DFT results

Task: estimate the HSE06 result for tetragonal In2YLa5N2 [I4/mmm].
Answer: volume 26 Å^3/atom